Relaxed structures from a DFT study of interstitial O near the interface of amorphous Al2O3 on amorphous SiO2

They can include metastable forms and reference structures, such as a clean host or a free molecule. Learned potentials proposed many of the starting structures, and made any amorphous part.

A periodic cell (Al104O297Si70, charge -1, net moment 1 μB), relaxed in HSE06:
471
Lattice="11 11 0 -11 11 0 0 0 24.3453" pbc="T T T"
Al 2.368 19.422 0.04
Al 2.511 2.857 0.12
Al 1.875 8.968 0.086
Al -5.598 11.995 0.107
Al 5.341 12.033 0.118
Al 2.486 13.907 0.165
O 2.895 17.358 0.193
O 1.01 1.946 0.314
Si -3.865 7.475 0.257
Si 7.036 7.468 0.303
O -6.84 8.76 0.333
O 3.861 8.89 0.286
Si -2.008 5.297 0.389
O 3.042 6.045 0.381
O 1.001 13.053 0.427
Si -2.188 16.204 0.429
Al -4.893 4.905 0.545
O -0.057 9.491 0.547
O -6.874 13.146 0.476
O 4.095 13.219 0.512
O -8.682 10.315 0.602
Al -5.085 15.858 0.623
O 2.204 10.643 0.666
Al -0.483 2.858 0.847
Al -10.203 11.235 0.772
Al 0.453 11.297 0.813
Al -0.492 13.861 0.868
Al -1.006 7.945 1.089
O -1.505 1.539 1.209
O -3.26 4.445 1.155
O -4.931 6.614 1.188
O 6.006 6.568 1.233
O -2.865 8.358 1.213
O -1.324 12.352 1.221
O -3.421 15.39 1.154
Al -1.181 18.786 1.205
O 8.064 8.344 1.257
O -1.393 6.16 1.644
Al -7.204 10.063 1.58
Al 3.664 10.194 1.565
O -1.504 17.072 1.649
O 1.816 8.09 1.66
O -5.843 11.183 1.712
O 5.099 11.228 1.729
O 1.882 19.006 1.694
O 2.606 3.52 1.78
O 2.659 14.763 1.774
Al 2.412 6.449 1.93
Al 2.397 17.318 1.923
O 5.496 15.167 2.022
O -5.604 15.094 2.104
Al -6.83 13.89 2.17
Al 4.213 14.031 2.155
O -0.079 3.594 2.401
O -0.13 14.569 2.434
O -10.398 10.876 2.529
O 0.525 10.905 2.639
Al -2.435 12.216 2.57
Al 8.509 12.296 2.571
O -0.475 19.522 2.576
O -0.501 8.465 2.678
Al -3.536 9.061 2.827
Al 7.416 9.131 2.844
O -3.471 10.813 2.772
O 7.481 10.874 2.776
O 1.253 5.563 2.933
Al -5.552 6.789 2.92
Al 1.171 9.24 2.91
O 1.157 16.561 2.898
Al 1.257 20.203 2.857
Al -3.824 4.158 2.96
Al -0.652 5.224 2.967
Al 5.416 6.813 2.97
O -5.154 8.464 2.986
O 5.843 8.471 3.03
O -3.877 13.251 3.013
Al -3.899 15.112 2.994
Al -0.708 16.184 2.981
O 7.092 13.309 3.073
Al 1.53 3.703 3.179
O 3.673 6.534 3.237
O -7.928 9.9 3.167
O 3.024 9.928 3.173
Al -5.04 11.839 3.233
Al 5.912 11.906 3.237
Al 1.513 14.725 3.175
O 3.691 17.453 3.186
O -6.569 12.954 3.633
O 4.421 13.07 3.618
O -2.22 4.435 3.688
O -2.276 15.42 3.689
Al 0.309 0.892 3.94
O 1.635 2.016 3.939
O -4.634 5.622 3.936
O 1.652 13.055 3.905
O -4.664 16.606 3.946
Al 0.31 11.944 4.005
O -1.432 12.385 4.014
O 9.586 12.365 3.987
O -2.608 8.373 4.124
O 8.416 8.428 4.087
O -0.839 17.279 4.332
Al -0.798 19.008 4.321
O 2.788 4.075 4.42
O -0.764 6.248 4.381
Al -0.804 7.973 4.369
O 2.732 15.123 4.445
O 0.977 19.57 4.503
O 0.962 8.598 4.562
Al -7.122 10.309 4.668
Al 3.845 10.32 4.661
O -5.429 10.834 4.672
O 5.529 10.886 4.671
Al 3.017 5.769 4.761
Al 3.056 16.789 4.784
Al -7.847 13.347 4.983
Al 3.146 13.385 4.975
Al -1.845 5.18 5.347
Al -1.895 16.203 5.338
Al -1.596 2.37 5.433
O -0.138 3.307 5.449
O -10.761 10.902 5.468
O 0.23 10.945 5.522
Al -1.626 13.364 5.469
O -0.14 14.258 5.464
O -7.428 8.822 5.603
O 3.562 8.844 5.614
O -8.001 11.538 5.603
O 2.982 11.569 5.595
O 4.385 5.722 5.831
Al -4.762 5.942 5.76
Al -3.106 8.212 5.82
Al 7.885 8.226 5.786
O 4.418 16.733 5.835
Al -4.8 16.949 5.764
O -2.983 6.382 6.018
Al 1.887 8.35 5.977
O -3.011 17.404 6.008
Al 1.883 19.357 5.953
O -2.633 3.647 6.06
O 1.993 6.608 6.124
O -3.022 10.039 6.129
O 7.968 10.047 6.105
O -2.644 14.666 6.072
O 2.003 17.618 6.116
O -4.879 7.727 6.195
O 6.1 7.741 6.158
O -1.169 8.336 6.22
Al -4.488 11.036 6.22
Al 6.497 11.047 6.209
O -1.164 19.349 6.186
Al 9.689 10.425 6.446
Al -1.308 10.43 6.471
Al -9.405 11.164 6.582
Al 1.606 11.17 6.608
O -4.439 12.679 6.586
O 6.559 12.674 6.622
O -7.483 13.967 6.69
O 3.515 13.992 6.686
O -0.713 16.479 6.716
O -0.706 5.467 6.764
O -1.555 12.231 6.797
O 9.485 12.227 6.757
Al -6.264 8.537 6.881
Al 4.732 8.55 6.877
Al -0.036 14.929 7.042
O -4.92 15.604 7.026
O 6.097 15.6 7.026
Al -0.027 3.916 7.051
Al -3.911 14.179 7.157
Al 7.107 14.176 7.157
Al 4.318 4.561 7.263
O -9.303 9.523 7.344
O -5.402 10.012 7.26
O 5.607 10.011 7.258
Al 4.339 15.564 7.269
O 1.704 9.529 7.363
Al -1.193 6.912 7.618
Al -1.191 17.916 7.6
O 1.266 1.456 7.711
O 1.542 4.237 7.697
O 1.27 12.467 7.729
O 1.53 15.25 7.693
Al 1.826 5.953 7.82
Al 1.835 16.96 7.818
Al 2.513 2.813 8.25
O -0.874 10.476 8.208
O 10.12 10.475 8.189
Al 2.506 13.829 8.248
Al -0.495 1.305 8.335
O 3.522 5.875 8.339
Al -0.497 12.314 8.346
O 3.528 16.877 8.335
O -0.879 3.098 8.396
O -0.879 14.113 8.395
O 0.461 6.966 8.466
O -2.244 8.115 8.536
O -7.001 8.752 8.514
O 4.007 8.754 8.518
O 0.457 17.958 8.455
O -2.234 19.116 8.524
O -2.292 16.696 8.747
O -2.297 5.695 8.764
Al -8.568 9.385 9.006
Al 2.439 9.384 9.015
Al -5.294 9.607 8.997
Al 5.713 9.605 8.994
O -3.658 14.302 8.958
O 7.352 14.3 8.962
O -6.758 14.623 8.981
O 4.248 14.629 8.983
Al -2.072 9.708 9.235
Al 8.934 9.707 9.23
Al -2.029 4.048 9.347
O -3.686 10.384 9.333
O 7.321 10.38 9.333
Al -2.037 15.051 9.344
Al -3.264 6.997 9.416
Al -3.252 18 9.412
O -4.785 7.918 9.63
O 6.224 7.913 9.623
O -5.949 11.111 9.721
O 5.058 11.11 9.717
Al -5.183 14.649 9.839
Al 5.827 14.651 9.839
O 1.929 2.721 9.943
O 1.93 13.733 9.944
O -8.576 10.853 9.968
O 2.427 10.856 9.97
Al 3.705 5.333 10.12
Al 3.71 16.331 10.12
O -0.169 1.022 10.178
O 1.753 5.448 10.191
Al 0.682 6.875 10.238
O -0.171 12.032 10.184
O 1.753 16.452 10.191
Al 0.675 17.872 10.233
O 1.898 8.208 10.301
O 1.892 19.206 10.295
O -5.391 16.287 10.398
O 5.614 16.291 10.397
Al -4.34 11.637 10.52
Al 6.666 11.636 10.517
O -1.488 9.868 10.843
O 9.519 9.864 10.839
Al -9.425 12.232 10.81
Al 1.58 12.239 10.805
O -1.242 4.15 10.898
O -2.716 12.22 10.918
O 8.289 12.216 10.922
O -1.258 15.155 10.897
O -3.223 6.743 11.146
O 4.004 6.866 11.11
Al -6.986 10.819 11.107
Al 4.021 10.822 11.1
O -5.086 13.408 11.114
O 5.919 13.405 11.112
O -3.219 17.739 11.142
O 4.001 17.863 11.113
Al -5.147 6.967 11.219
Al 5.856 6.962 11.214
O -0.677 7.247 11.187
Si -1.357 11.414 11.202
Si 9.647 11.41 11.203
O -0.679 18.246 11.19
Al 1.523 3.95 11.279
Al 1.529 14.953 11.283
Si 2.933 7.976 11.611
Si 2.926 18.972 11.607
O 3.322 4.141 11.691
O 3.329 15.148 11.688
O -7.321 9.312 11.869
O 3.682 9.319 11.872
O -5.205 10.916 11.946
O 5.804 10.91 11.942
O 3.099 11.993 12.044
Si -1.944 7.069 12.145
O -7.924 11.968 12.067
O 0.937 2.355 12.19
O 0.94 13.353 12.193
Si -1.947 18.066 12.151
O -3.414 3.974 12.266
O -3.423 14.98 12.276
Si -1.833 4.284 12.396
Si -1.841 15.283 12.398
O 0.907 4.934 12.612
Si 6.432 13.949 12.61
Si -4.577 13.954 12.613
O 0.913 15.933 12.619
O -0.832 11.62 12.713
O 10.177 11.619 12.715
O 2.005 7.36 12.758
O 6.007 7.749 12.781
O -4.989 7.761 12.783
O 1.998 18.361 12.759
O -1.742 5.748 13.048
O -2.42 8.242 13.145
O -1.739 16.745 13.052
O -2.432 19.228 13.161
Si -0.218 2.002 13.31
Si 3.694 4.012 13.286
Si -0.221 12.999 13.308
O 5.308 14.85 13.345
Si 3.706 15.018 13.281
O -1.267 3.193 13.411
O -1.267 14.192 13.408
O -5.704 14.848 13.35
Si -4.921 11.235 13.505
Si 6.082 11.23 13.502
O -4.159 12.679 13.52
O 6.846 12.673 13.517
Si 1.647 5.974 13.559
Si 1.654 16.974 13.564
Si -7.772 12.089 13.699
Si 3.236 12.099 13.676
Si -3.919 8.406 13.787
Si 7.065 8.392 13.8
O 3.069 5.297 14.05
O -7.899 13.672 14.005
O 3.109 13.679 13.995
O 3.083 16.305 14.045
O -4.113 10.007 14.116
O 6.877 9.996 14.121
O -6.361 11.484 14.191
O 4.64 11.488 14.181
O -8.884 11.184 14.428
O 2.106 11.185 14.364
O 0.161 1.735 14.848
O 0.689 6.426 14.752
O 0.143 12.72 14.847
O 0.706 17.413 14.772
O -3.969 7.717 15.247
O 6.986 7.703 15.261
Si 1.092 11.626 15.548
Si -9.951 11.606 15.571
O 0.203 21.364 16.109
Si -0.015 6.511 16.18
O 0.306 10.384 16.166
Si 0.005 17.52 16.201
O -1.222 5.441 16.368
O -0.622 7.994 16.426
O -1.163 16.421 16.435
O -0.649 18.982 16.429
O 1.957 12.357 16.672
Si -4.135 7.829 16.84
O -9.161 12.243 16.8
Si 6.849 7.801 16.861
O -5.603 7.291 17.241
Si -0.284 9.34 17.248
Si -0.323 20.336 17.239
O 1.129 6.21 17.265
O 5.419 7.191 17.304
O -3.902 9.399 17.299
O 7.061 9.38 17.306
O 1.155 17.299 17.299
O -3.213 6.698 17.535
O -2.853 12.173 17.545
O -3.159 17.723 17.541
O 1.641 3.667 17.646
O 8.135 12.152 17.572
O 1.754 14.764 17.616
Si -2.177 5.478 17.684
Si -2.144 16.494 17.731
O -2.828 3.974 17.862
O 3.16 8.126 17.885
O -7.798 8.31 17.91
O -2.827 15.001 17.867
O 9.421 9.95 18.023
O -1.546 9.978 18.001
Si -3.028 10.583 18.043
Si 1.916 13.224 18.01
Si 1.85 2.152 18.11
Si 7.938 10.559 18.056
Si 1.845 5.155 18.229
O 3.419 5.54 18.246
Si 1.884 16.238 18.247
Si 4.206 6.967 18.316
Si -6.777 7.111 18.298
O 3.439 16.685 18.277
O 0.729 8.977 18.434
O 0.721 20.015 18.412
Si -3.006 13.515 18.514
Si 7.997 13.498 18.541
O -7.713 12.981 18.834
O 3.299 12.989 18.814
O -1.257 5.975 18.92
Si 2.241 8.924 18.931
Si -8.794 8.979 18.982
O 2.789 10.426 18.973
O 0.728 12.669 18.979
O -1.259 16.976 19.004
O -4.492 13.284 19.148
O 0.747 1.614 19.189
O 6.516 13.271 19.19
O -8.348 10.48 19.258
O -3.699 10.787 19.518
O 7.261 10.754 19.524
O 1.106 5.174 19.678
O 1.134 16.207 19.69
O -1.95 2.445 19.795
O -6.278 7.27 19.845
Si 3.323 11.694 19.79
O -1.967 13.452 19.773
O 4.654 7.136 19.873
Si -7.663 11.769 19.909
Si 6.321 11.945 20.125
Si -4.664 11.969 20.099
Si -0.341 5.693 20.22
O -6.154 11.401 20.19
O 4.816 11.418 20.218
O 2.352 8.157 20.349
Si -0.306 16.689 20.282
O 2.333 19.088 20.329
Si 0.708 12.248 20.556
Si 0.809 1.365 20.808
O -0.295 11.011 20.823
O 2.252 11.955 20.992
O -1.282 4.693 21.062
Si -7.336 7.513 21.061
Si 3.64 7.504 21.103
O -1.187 15.631 21.111
Si -1.413 3.117 21.186
O -0.04 6.872 21.235
O -8.604 12.201 21.175
Si -1.379 14.061 21.165
O -0.013 0.103 21.359
O 0.102 13.459 21.423
O -0.014 17.813 21.369
O 0.094 2.619 21.509
O 6.646 12.335 21.624
O -4.376 12.405 21.599
O 3.384 17.191 21.923
O 3.336 6.228 22.024
O -6.708 8.635 22.036
O 4.324 8.664 21.984
O -1.083 19.95 22.106
O -1.093 8.947 22.182
Si -0.928 10.526 22.249
O -2.395 2.781 22.412
O -2.337 13.721 22.409
Si -0.05 7.761 22.567
Si 10.09 10.476 22.568
O -2.387 11.114 22.602
Si -0.001 18.844 22.602
O 8.655 11.181 22.726
Si -3.269 12.451 22.753
Si 7.719 12.485 22.801
O 1.432 8.283 22.932
O 1.502 19.341 22.919
O 2.575 3.978 23.195
Si -5.962 9.178 23.329
O -5.895 10.749 23.324
O 5.025 10.786 23.345
O 2.535 15.068 23.265
Si 3.465 16.369 23.316
Si 3.478 5.301 23.353
Si 4.868 9.212 23.372
O 0.105 11.013 23.391
O -4.546 8.418 23.518
O -5.951 15.869 23.524
O 5.005 15.957 23.602
O 6.28 8.439 23.663
O -3.094 6.233 23.872
O -0.662 7.08 23.907
O -3.074 17.301 23.913
O -0.538 18.335 24.039
O -0.228 21.443 24.015
O -0.984 4.211 24.213
O -4.024 12.632 24.161
O 6.892 12.713 24.16
O -1.118 15.172 24.255

A periodic cell (Al104O297Si70, charge -2), relaxed in HSE06:
471
Lattice="11 11 0 -11 11 0 0 0 24.3453" pbc="T T T"
Al 2.377 19.378 0.044
Al 2.502 2.862 0.139
Al 1.759 8.882 0.123
Al -5.609 12.015 0.099
Al 5.343 12.02 0.13
Al 2.513 13.918 0.185
O 2.923 17.37 0.18
O 0.997 1.965 0.316
Si -1.838 5.511 0.3
Si 7.056 7.447 0.286
Si -3.883 7.549 0.278
O -6.85 8.79 0.308
O 3.922 8.823 0.34
O 3.045 6.002 0.406
Si -2.169 16.172 0.433
Al -4.73 5 0.485
O 0.01 9.366 0.507
O 1.062 13.05 0.518
O -6.885 13.152 0.498
O 4.124 13.235 0.524
O -8.723 10.308 0.62
O 2.219 10.57 0.57
Al -5.073 15.844 0.629
Al 0.464 11.205 0.67
Al -0.493 2.925 0.828
Al -10.238 11.253 0.772
Al -0.469 13.82 0.87
O -1.484 1.578 1.197
O -3.114 4.559 1.159
O 6.034 6.556 1.232
O -4.947 6.685 1.198
Al -0.982 8.049 1.151
O 8.079 8.335 1.24
O -2.865 8.389 1.247
O -1.386 12.378 1.207
O -3.41 15.372 1.161
Al -1.17 18.761 1.196
Al 3.651 10.166 1.531
Al -7.225 10.084 1.563
O -1.49 17.053 1.648
O -1.284 6.246 1.683
O 1.815 8.037 1.722
O -5.84 11.179 1.699
O 5.09 11.216 1.732
O 1.906 18.976 1.702
O 2.601 3.526 1.799
O 2.723 14.849 1.773
O 5.599 15.21 1.947
Al 2.427 17.276 1.916
Al 2.446 6.424 1.964
Al 4.292 14.107 2.126
O -5.597 15.091 2.114
Al -6.833 13.897 2.188
O -0.06 3.644 2.39
O -0.106 14.569 2.431
O -10.421 10.87 2.529
Al 8.521 12.312 2.55
O 0.536 10.924 2.563
Al -2.442 12.22 2.568
O -0.461 19.508 2.558
O -0.574 8.546 2.772
Al 7.436 9.14 2.825
O -3.477 10.816 2.8
O 7.496 10.884 2.753
Al 1.265 20.198 2.833
Al -3.753 4.194 2.898
Al -5.538 6.798 2.927
Al -3.541 9.064 2.869
Al 1.116 9.248 2.886
O 1.17 16.564 2.914
Al -0.636 5.252 2.997
Al 5.449 6.808 2.968
O -5.165 8.48 3.032
O 5.878 8.462 3.048
O -3.886 13.249 3.033
O 7.115 13.329 3.042
Al -3.887 15.102 2.999
Al -0.689 16.172 2.986
O 1.321 5.563 3.054
O 3.014 9.946 3.147
Al 1.533 3.691 3.208
O 3.721 6.515 3.24
O -7.931 9.909 3.159
Al -5.041 11.83 3.231
Al 5.917 11.929 3.212
Al 1.539 14.725 3.158
O 3.709 17.441 3.188
O -6.572 12.934 3.634
O 4.455 13.13 3.595
O -2.186 4.444 3.717
O -2.261 15.405 3.693
Al 0.304 0.88 3.939
O 1.63 2.001 3.948
O -4.609 5.637 3.941
Al 0.323 11.941 3.939
O 1.668 13.058 3.891
O -1.42 12.391 4
O 9.59 12.375 3.979
O -4.642 16.598 3.951
O 8.437 8.444 4.077
O -2.645 8.356 4.174
O -0.841 17.281 4.329
Al -0.788 19.009 4.306
O 2.823 4.037 4.432
O -0.755 6.267 4.418
Al -0.814 7.992 4.415
O 2.731 15.127 4.455
O 0.978 19.58 4.492
O 0.97 8.614 4.565
Al 3.846 10.327 4.622
Al 2.997 5.751 4.73
Al -7.118 10.3 4.66
O -5.431 10.838 4.683
O 5.531 10.909 4.65
Al 3.058 16.792 4.777
Al -7.837 13.325 4.991
Al 3.164 13.394 4.952
Al -1.892 16.203 5.335
Al -1.59 2.382 5.423
Al -1.841 5.194 5.366
Al -1.61 13.378 5.444
O -0.12 3.302 5.456
O -10.764 10.898 5.471
O 0.233 10.962 5.49
O -0.139 14.292 5.452
O -7.429 8.818 5.602
O 3.576 8.857 5.595
O -7.999 11.524 5.607
O 3 11.58 5.575
O 4.373 5.713 5.82
Al -4.755 5.943 5.759
Al 7.885 8.227 5.766
O 4.419 16.738 5.834
Al -4.807 16.947 5.761
Al -3.116 8.219 5.862
Al 1.879 19.361 5.942
Al 1.906 8.356 5.957
O -3.01 17.407 6.006
O -2.615 3.654 6.08
O -2.973 6.387 6.064
O 1.996 6.613 6.114
O 7.965 10.049 6.094
O -2.643 14.665 6.072
O 2.001 17.624 6.111
O -4.881 7.72 6.23
O 6.101 7.741 6.154
O -1.168 8.353 6.244
O -3.024 10.05 6.157
Al -4.495 11.042 6.229
Al 6.495 11.054 6.189
O -1.163 19.351 6.186
Al 9.684 10.428 6.44
Al -1.302 10.449 6.456
Al -9.407 11.163 6.582
Al 1.612 11.181 6.572
O -4.454 12.68 6.615
O 6.565 12.676 6.624
O 9.487 12.233 6.749
O -7.48 13.952 6.705
O 3.522 13.995 6.684
O -0.715 16.489 6.719
O -0.695 5.464 6.783
O -1.543 12.247 6.781
Al -6.273 8.535 6.886
Al 4.736 8.563 6.859
Al -0.037 14.939 7.037
O -4.925 15.608 7.031
O 6.098 15.599 7.028
Al -0.024 3.91 7.059
O 5.613 10.02 7.249
Al -3.911 14.184 7.156
Al 7.111 14.178 7.155
Al 4.309 4.563 7.254
O -9.306 9.521 7.343
O 1.712 9.54 7.344
O -5.412 10.011 7.263
Al 4.339 15.568 7.261
Al -1.197 6.914 7.62
Al -1.194 17.929 7.59
O 1.265 1.452 7.717
O 1.545 4.237 7.704
O 1.274 12.467 7.714
O 1.53 15.255 7.689
Al 1.819 5.959 7.795
Al 1.832 16.966 7.806
O -0.877 10.489 8.198
O 10.112 10.478 8.187
Al 2.504 13.83 8.232
Al -0.499 1.304 8.33
Al 2.513 2.813 8.256
O 3.51 5.878 8.336
Al -0.492 12.321 8.33
O 3.523 16.882 8.332
O -0.876 3.094 8.406
O -0.874 14.12 8.393
O 0.463 6.969 8.467
O -2.252 8.117 8.538
O -7.007 8.751 8.521
O 4.01 8.759 8.504
O 0.455 17.963 8.455
O -2.234 19.119 8.528
O -2.295 16.7 8.75
O -2.293 5.697 8.779
Al -8.575 9.383 9.004
Al 2.437 9.385 8.996
Al -5.3 9.607 8.997
Al 5.712 9.608 8.982
O -3.656 14.307 8.96
O 7.354 14.302 8.964
O -6.765 14.634 8.992
O 4.246 14.639 8.985
Al -2.076 9.716 9.219
Al 8.929 9.71 9.228
O -3.692 10.387 9.333
O 7.318 10.384 9.331
Al -2.036 15.055 9.338
Al -2.027 4.047 9.35
Al -3.267 6.998 9.418
Al -3.254 18.002 9.412
O -4.788 7.92 9.636
O 6.223 7.918 9.625
O -5.956 11.112 9.724
O 5.055 11.11 9.711
Al -5.183 14.654 9.837
Al 5.827 14.654 9.835
O 1.927 2.719 9.95
O 1.93 13.733 9.934
O -8.582 10.849 9.972
O 2.425 10.851 9.964
Al 3.699 5.331 10.113
Al 3.708 16.329 10.112
O -0.174 1.018 10.18
O 1.749 5.446 10.212
Al 0.684 6.875 10.234
O -0.172 12.037 10.175
O 1.749 16.452 10.195
Al 0.67 17.871 10.231
O 1.899 8.211 10.296
O 1.886 19.206 10.297
O -5.391 16.29 10.401
O 5.616 16.293 10.399
Al -4.344 11.638 10.519
Al 6.661 11.636 10.512
O -1.487 9.87 10.829
O 9.511 9.863 10.841
Al -9.432 12.23 10.81
Al 1.579 12.239 10.792
O -1.246 4.144 10.906
O -2.719 12.219 10.92
O 8.284 12.216 10.923
O -1.26 15.154 10.895
O -3.224 6.743 11.149
O 4 6.867 11.106
Al -6.992 10.816 11.106
Al 4.016 10.816 11.09
O -5.088 13.41 11.113
O 5.918 13.408 11.109
O -3.221 17.744 11.144
O 3.998 17.861 11.11
Al -5.15 6.967 11.218
Al 5.852 6.964 11.211
O -0.672 7.244 11.191
Si -1.357 11.414 11.192
Si 9.641 11.409 11.203
O -0.679 18.246 11.2
Al 1.523 3.949 11.289
Al 1.528 14.951 11.277
Si 2.929 7.975 11.607
Si 2.923 18.968 11.605
O 3.322 4.136 11.698
O 3.327 15.145 11.686
O -7.324 9.309 11.871
O 3.676 9.319 11.875
O -5.209 10.915 11.945
O 5.803 10.907 11.936
O 3.104 11.997 12.03
Si -1.943 7.067 12.145
O -7.928 11.965 12.069
O 0.931 2.349 12.195
O 0.941 13.35 12.184
Si -1.95 18.064 12.156
O -3.418 3.974 12.276
O -3.424 14.977 12.28
Si -1.837 4.282 12.402
Si -1.841 15.279 12.396
O 0.908 4.921 12.635
Si 6.427 13.947 12.609
Si -4.58 13.951 12.613
O 0.911 15.926 12.62
O -0.829 11.615 12.704
O 10.167 11.616 12.716
O 2.004 7.354 12.756
O 6 7.745 12.784
O -4.992 7.761 12.783
O 1.999 18.357 12.759
O -1.742 5.748 13.051
O -2.42 8.242 13.143
O -1.741 16.739 13.052
O -2.44 19.217 13.177
Si -0.225 1.998 13.313
Si 3.694 4.008 13.291
Si -0.218 12.993 13.301
O 5.301 14.844 13.347
Si 3.7 15.012 13.279
O -1.272 3.19 13.418
O -1.266 14.185 13.403
O -5.704 14.844 13.356
Si -4.926 11.233 13.504
Si 6.076 11.225 13.496
O -4.165 12.676 13.521
O 6.84 12.669 13.515
Si 1.65 5.972 13.568
Si 1.65 16.97 13.562
Si -7.778 12.085 13.701
Si 3.232 12.094 13.662
Si -3.92 8.405 13.786
Si 7.054 8.386 13.808
O -7.9 13.668 14.009
O 3.102 13.672 13.989
O 3.078 16.298 14.046
O 3.075 5.296 14.056
O -4.116 10.006 14.115
O 6.871 9.993 14.12
O -6.367 11.478 14.192
O 4.633 11.483 14.174
O 2.096 11.172 14.332
O -8.893 11.178 14.425
O 0.703 6.427 14.769
O 0.148 12.714 14.839
O 0.702 17.416 14.767
O 0.149 1.726 14.852
O -3.97 7.715 15.244
O 6.954 7.706 15.272
Si 1.1 11.614 15.531
Si -9.948 11.611 15.579
Si -0.014 6.506 16.193
O 0.31 10.379 16.156
Si 0.004 17.518 16.198
O 0.213 21.383 16.156
O -1.23 5.442 16.361
O -0.612 7.991 16.443
O -1.181 16.435 16.417
O -0.628 18.988 16.435
O 1.994 12.34 16.636
Si -4.149 7.819 16.836
O -9.13 12.279 16.772
Si 6.822 7.795 16.875
O -5.621 7.272 17.218
O 1.113 6.193 17.29
O 5.399 7.171 17.326
Si -0.282 9.348 17.252
O -3.918 9.386 17.303
O 7.032 9.373 17.326
O 1.151 17.262 17.29
Si -0.326 20.337 17.265
O -3.232 6.679 17.525
O -2.872 12.171 17.519
O -3.168 17.728 17.544
O 8.127 12.135 17.58
O 1.733 14.724 17.616
O 1.589 3.662 17.71
Si -2.194 5.46 17.671
Si -2.154 16.495 17.72
O -2.836 3.952 17.84
O -2.846 15.006 17.833
O 3.121 8.078 17.893
O -7.838 8.244 17.881
O 9.398 9.928 18.037
O -1.56 9.981 17.978
Si -3.041 10.584 18.034
Si 1.912 13.18 17.994
Si 1.838 2.137 18.117
Si 7.918 10.548 18.076
Si 1.874 16.199 18.242
Si 1.816 5.152 18.278
O 3.398 5.513 18.29
Si 4.185 6.945 18.341
Si -6.792 7.07 18.277
O 3.434 16.637 18.266
O 0.729 9.015 18.448
O 0.709 20.012 18.446
Si -3.028 13.519 18.484
Si 7.988 13.486 18.542
O 3.288 12.961 18.814
O -1.291 5.939 18.921
Si 2.239 8.91 18.947
O 0.722 12.575 18.918
O -7.733 12.983 18.857
Si -8.786 8.957 18.966
O 2.868 10.38 18.965
O -1.258 16.97 18.987
O -4.518 13.285 19.108
O 0.732 1.525 19.152
O -8.287 10.454 19.167
O 6.502 13.271 19.179
O -3.712 10.799 19.504
O 7.236 10.759 19.54
O 1.073 5.208 19.723
O -1.994 13.47 19.741
O 1.123 16.185 19.682
O -1.965 2.435 19.8
O -6.279 7.25 19.816
Si 3.314 11.671 19.8
O 4.633 7.145 19.891
Si -7.665 11.736 19.892
Si -4.669 11.987 20.088
Si 6.31 11.964 20.144
Si -0.398 5.687 20.24
O -6.153 11.405 20.197
O 4.804 11.456 20.278
Si -0.315 16.676 20.277
O 2.356 19.102 20.333
O 2.325 8.148 20.372
Si 0.666 12.212 20.519
Si 0.788 1.323 20.779
O -0.393 11.028 20.778
O 2.205 11.893 20.965
O -1.323 4.668 21.081
Si -7.309 7.512 21.053
Si 3.619 7.498 21.13
Si -1.376 14.06 21.131
O -1.23 15.641 21.1
Si -1.39 3.085 21.189
O -0.183 6.896 21.235
O -8.638 12.097 21.153
O 0.134 13.518 21.29
O -0.111 0.129 21.352
O 0.151 2.644 21.427
O 0.009 17.795 21.362
O 6.673 12.397 21.622
O -4.373 12.46 21.572
O 3.418 17.195 21.92
O 3.351 6.2 22.029
O -6.657 8.638 22.005
O 4.286 8.66 22.016
O -1.065 19.921 22.096
O -1.028 9.015 22.274
Si -0.924 10.614 22.288
O -2.287 13.677 22.394
O -2.279 2.671 22.462
Si -0.121 7.731 22.606
Si 10.046 10.448 22.571
O -2.461 11.066 22.586
Si 0.024 18.827 22.596
O 8.573 11.074 22.74
Si -3.269 12.442 22.74
Si 7.732 12.442 22.823
O 1.522 19.337 22.912
O 1.405 8.04 23.009
O 2.586 3.96 23.195
Si -5.969 9.225 23.313
O -5.956 10.799 23.295
O 0.053 11.339 23.288
O 2.604 15.068 23.272
Si 3.53 16.373 23.318
Si 3.485 5.284 23.366
Si 4.872 9.178 23.406
O 5.047 10.755 23.368
O -4.533 8.522 23.547
O -5.942 15.857 23.533
O 6.301 8.396 23.624
O 5.075 16.003 23.6
O -3.191 6.258 23.884
O -0.865 6.993 23.897
O -3.046 17.275 23.912
O -0.506 18.321 24.036
O -0.252 21.455 24.005
O -4.047 12.659 24.134
O -0.904 4.301 24.181
O 6.903 12.691 24.174
O -1.096 15.147 24.259
